Calculated properties

r2SCAN+rVV10 gives Tl3Sm3HfS8 (R-3m) an enthalpy of formation of -1.71 eV atom⁻¹.

r2SCAN+rVV10 gives Tl2CdSiTe4 (I-42m) an enthalpy of formation of -0.35 eV atom⁻¹.

r2SCAN+rVV10 gives K2Cu2HfTe4 (C222) an enthalpy of formation of -0.83 eV atom⁻¹.

r²SCAN gives Rh$_4$Fe (C2/m) an enthalpy of formation of -0.06 eV atom⁻¹.

r²SCAN predicts that IrZnBa$_3$O$_6$ (C2/c) has an enthalpy of formation of -2.19 eV atom⁻¹.

r²SCAN predicts that Zr2Co3Ga4 (Fmmm) has an enthalpy of formation of -0.35 eV atom⁻¹.

r2SCAN+U+rVV10 gives VIn$_3$Tl$_3$Br$_8$ (R$\bar{3}$m) an enthalpy of formation of -0.84 eV atom⁻¹.

r²SCAN predicts that AlCo$_2$Zr$_2$ (P4/mbm) has an enthalpy of formation of -0.36 eV atom⁻¹.